Computed values

We ran rev-vdW-DF2 on r²SCAN+rVV10 geometries on the reaction Hf-O + NH3 → Hf-NH2 + H-O of one molecule with one Hf-O bond in HfAl2O5 (amorphous) (minimum over the sampled bonds of this type) (remark: the same calculation in r2SCAN+rVV10 missed its lab check on reaction energies; a learned potential made the glass; the search is unsure in glasses with a metal) and found that its energy of reaction from the separated gas molecule and glass, negative when energetically favored is -0.24 eV. We ran optB88-vdW//rev-vdW-DF2 on the elementary step RhCl(CO)* → RhCl* + CO* on Rh(211) at an O precoverage of 15.0 nm⁻² (cell cross-section 1.07 nm^2) (remark: the same calculation in rev-vdW-DF2 missed its lab check on clean surfaces' barriers; the surface itself rearranges; the layer rearranges into a higher form than its reference, and a lower one may exist; an adsorbed state may be short-lived; the search may have missed a lower arrangement of the layer) and found that its activation energy of the reverse reaction from the separately adsorbed products is 1.52 eV. We ran r²SCAN ΔSCF on r²SCAN+rVV10 geometries on a Mg atom (in C5H5Mg; bonded to 5 C, and to 3 O of the surface) of the adsorbed product of the step O-H* + MgCp2 → O-Mg(C5H5)* + CpH on hydroxylated anatase TiO2(001), with 4.7 terminal OH per nm² (coverage 0.78 per nm²) (remark: not checked against measurements; the real surface's full reconstruction is left out; the product may have lower forms) and found that its ΔBE of Mg 2p3/2 vs. 10-fold C-coordinated Mg in gas-phase Mg(C5H5)2 is -1.13 eV, its initial-state part of the Mg 2p3/2 shift (relative to Mg bonded to 10 C in gaseous MgCp2) is -0.20 eV and its final-state (screening) part of the Mg 2p3/2 shift (relative to Mg bonded to 10 C in gaseous MgCp2) is -0.93 eV. When interstitial O paired with Cu substituting for Ru in cubic RuAl (Pm-3m) (CsCl-structured host, 108-site supercell, separation 2.31 Å, disjoint first-neighbour shells, local environment of O: 2 Al, 1 Ru) is calculated with RPBE on rescaled r²SCAN geometries (remark: not checked against measurements; the interaction reaches far, so further shells and periodic images may matter), the binding energy of the complex (positive if association is favoured) is 0.135 eV. We ran harmonic transition-state theory on rev-vdW-DF2 on the reaction Al(CH2CHCH2)(C2H5)* → Al(CH2CHCH2)* + C2H5* on Al-terminated Ni2Al3(10-11) (remark: this method missed its lab check on barriers; the saddle has no imaginary mode on a rigid slab; the barrier may be too low, as DFT didn't follow the whole path) and found that its log10(kf/s⁻¹) at 200 °C is 4.6, its log10(kf/s⁻¹) at 300 °C is 6.3, its log10(kf/s⁻¹) at 400 °C is 7.4 and its log10 of the reverse rate constant in s⁻¹ at 300 °C, per site at unit coverages is 4.6. When an O atom (bonded to 2 In and 1 Ga; 2.89 Å from the defect) at an O vacancy with one H 2.5 Å away (charge -1; as H on metal; the missing O was bonded to 2 In and 1 Ga; the metals nearest to the vacant site are In at 1.4 Å, Ga at 1.6 Å, In at 2.2 Å, In at 3.2 Å and In at 3.5 Å) in a-InGaZnO (In:Ga:Zn = 10:1:1) is calculated with HSE06 on r²SCAN geometries (remark: such values missed their lab check; a learned potential made the glass; metals trap two of the electrons, and in HSE06 such forms are almost never as stable as charge +1), the ¹⁷O quadrupole coupling constant (C_Q) is 5.28 MHz. We ran r²SCAN + transition-state theory on the Cl_O defect in a-In-Ga-O (In/Ga = 1/2) (avg. over sites) (remark: a learned potential made the glass; not checked against measurements; a lower hop is often missed; one hop doesn't show how mobile it is) and found that its log10 k_hop for Cl relocating by its lowest-barrier hop, k in s⁻¹, q = +1, 100 °C is -12.0, its log10 k_hop for Cl relocating by its lowest-barrier hop, k in s⁻¹, q = +1, 250 °C is -4.6 and its log10 k_hop for Cl relocating by its lowest-barrier hop, k in s⁻¹, q = +1, 400 °C is -0.5. We ran LAK on r²SCAN geometries on a Zn atom (bonded to 4 O; 3.71 Å from the defect) at an O vacancy (charge 0; the missing O was bonded to 1 In and 2 Ga; nearest metals Ga at 1.6 Å, In at 1.7 Å, Ga at 2.8 Å, Ga at 3.2 Å and Ga at 3.6 Å) in a-InGaZnO (In:Ga:Zn = 2:3:1) (remark: such values missed their lab check; a learned potential made the glass; includes a lasting rearrangement of the glass) and found that its electric quadrupole interaction constant C_Q(⁶⁷Zn) is 21.4 MHz. We ran DD-RSH-CAM on a Nb substitutional on Y (Nb_Y) in trigonal YOF and found that its nearest-neighbor Nb-O distance (charge state +2) is 1.86 Å, its displacement of Nb from the lattice site in charge state +2 is 0.22 Å, its nearest-neighbor Nb-O distance (charge state +1) is 1.93 Å, its displacement of Nb from the lattice site in charge state +1 is 0.18 Å, its nearest-neighbor Nb-O distance (charge state 0) is 2.17 Å and its displacement of Nb from the lattice site in charge state 0 is 0.03 Å. When a short-circuited TiN(111)/Hf0.5Zr0.5O2(001)/TiN(111) capacitor with a polar Pca2_1 film and Ti-terminated electrodes (8 cation planes thick, ordered alloy, rock-salt TiN strained to fit the film, abrupt single-domain model, polarization counted from cubic fluorite, with Hf in place of all the outermost cations at its top interface) is calculated with PBEsol with a finer k-mesh on r²SCAN+rVV10 geometries (remark: not checked against measurements), the energy of the up-polarized state relative to the down-polarized state is 0.21 J m⁻². We ran r²SCAN+rVV10 on an isolated slab with 6 metal-atom layers built from bulk P21/c HfO2 in the (001) orientation (Sm-doped on Hf sites in a 2×1 cell, 2 Sm and 1 O vacancy per 53 Å² cell, bare, dopants in the outermost cation layer) (remark: not checked against measurements; includes a lasting rearrangement of the host) and found that its solution energy of Sm taking up bixbyite Sm2O3 and giving off monoclinic HfO2 is -0.539 eV per Sm and its change in vacuum-level discontinuity on dopant incorporation (surface near the dopants minus remote surface) is -1.39 eV. We ran PBE0-D3(BJ)//ωB97X-D3(BJ) on the prereaction complex for the ligand exchange TaHF4(g) + BH3(g) → TaH2F3(g) + BH2F(g) (spin singlet) (remark: not checked against measurements) and found that its ΔH(298 K) relative to separated reactants is -163.9 kJ/mol.